* Cu2Al3 in P-3m1, free-standing 0.2 nm thick (11-20) film, 1 atomic layer, 300 K, current along [0001]: RPBE on rescaled r²SCAN geometries (remark: not checked against measurements) ballistic conductance per unit width 3.56 G₀/nm, conductance per unit cross-section in the ballistic limit 1.32 ×10¹⁵ S/m², ballistic conductance per unit area normalised by its bulk value 2.15, σ/σ_bulk in the constant relaxation time approximation with τ = τ_bulk 1.84
* hexagonal rhenium in P6_3/mmc, No. 194, self-supporting film (orientation (0001), thickness 1.12 nm), 5-layer slab at 300 K, current in the [1-100] direction: PBEsol on rescaled r²SCAN geometries (remark: not checked against measurements) ballistic Landauer conductance per unit width at μ − E_F = -0.2 eV 18.0 G₀/nm, ballistic Landauer conductance per unit width at μ − E_F = -0.1 eV 18.3 G₀/nm, ballistic Landauer conductance per unit width at μ − E_F = +0.1 eV 19.1 G₀/nm, ballistic Landauer conductance per unit width at μ − E_F = +0.2 eV 19.3 G₀/nm
* tetragonal niobium phosphide in I4_1md, No. 109, self-supporting film (orientation (100), thickness 0.67 nm), 4 atomic layers thick, top surface covered by an ordered fluorine overlayer at 2.6 atoms nm⁻², T = 300 K, current ∥ [001]: PBEsol + non-self-consistent spin-orbit coupling on rescaled r²SCAN geometries (remark: not checked against measurements) ballistic Landauer conductance per unit width at μ − E_F = -0.2 eV 1.18 G₀/nm, ballistic Landauer conductance per unit width at μ − E_F = -0.1 eV 1.80 G₀/nm, ballistic Landauer conductance per unit width at μ − E_F = +0.1 eV 2.11 G₀/nm, ballistic Landauer conductance per unit width at μ − E_F = +0.2 eV 1.71 G₀/nm
* cubic ruthenium monosilicide in Pm-3m, No. 221, self-supporting film (orientation (110), thickness 2.27 nm), 11-layer slab at 300 K, current in the [001] direction: PBEsol + non-self-consistent spin-orbit coupling on rescaled r²SCAN geometries (remark: not checked against measurements) ballistic Landauer conductance per unit width at μ − E_F = -0.2 eV 17.2 G₀/nm, ballistic Landauer conductance per unit width at μ − E_F = -0.1 eV 17.3 G₀/nm, ballistic Landauer conductance per unit width at μ − E_F = +0.1 eV 17.3 G₀/nm, ballistic Landauer conductance per unit width at μ − E_F = +0.2 eV 16.4 G₀/nm
* trigonal Ni2Al3 in P-3m1, No. 164, self-supporting film (orientation (10-10), thickness 0.42 nm), thickness 4 atomic layers, two Al-terminated surfaces, T = 300 K, I ∥ [0001]: PBEsol on rescaled r²SCAN geometries (remark: not checked against measurements; very sensitive to the Fermi level) ballistic conductance per unit width 0.812 G₀/nm, conductance per unit cross-section in the ballistic limit 0.151 ×10¹⁵ S/m², ballistic conductance per unit area normalised by its bulk value 0.327, σ/σ_bulk in the constant relaxation time approximation with τ = τ_bulk 0.189
* cubic platinum dialuminide in Fm-3m, No. 225, self-supporting film (orientation (110), thickness 0.42 nm), 2-layer slab at 300 K, current in the [001] direction: r2SCAN (remark: not checked against measurements) ballistic Landauer conductance per unit width at μ − E_F = -0.2 eV 4.80 G₀/nm, ballistic Landauer conductance per unit width at μ − E_F = -0.1 eV 4.94 G₀/nm, ballistic Landauer conductance per unit width at μ − E_F = +0.1 eV 6.14 G₀/nm, ballistic Landauer conductance per unit width at μ − E_F = +0.2 eV 4.99 G₀/nm
* cubic OsAl in Pm-3m, No. 221, self-supporting film (orientation (111), thickness 0.78 nm), thickness 9 atomic layers, two Al-terminated surfaces, T = 300 K, I ∥ [10-1]: PBEsol + non-self-consistent spin-orbit coupling on rescaled r²SCAN geometries (remark: not checked against measurements) ballistic Landauer conductance per unit width at μ − E_F = -0.2 eV 7.09 G₀/nm, ballistic Landauer conductance per unit width at μ − E_F = -0.1 eV 7.09 G₀/nm, ballistic Landauer conductance per unit width at μ − E_F = +0.1 eV 7.00 G₀/nm, ballistic Landauer conductance per unit width at μ − E_F = +0.2 eV 5.63 G₀/nm
* hexagonal titanium in P6_3/mmc, No. 194, self-supporting film (orientation (0001), thickness 0.23 nm), 1 monolayer, 300 K, transport along [1-100]: RPBE on rescaled r²SCAN geometries (remark: not checked against measurements) ballistic conductance per unit width 5.16 G₀/nm, conductance per unit cross-section in the ballistic limit 1.71 ×10¹⁵ S/m², ballistic conductance per unit area normalised by its bulk value 2.84, σ/σ_bulk in the constant relaxation time approximation with τ = τ_bulk 4.07, percentage of ballistic conductance carried by majority-spin electrons 78 %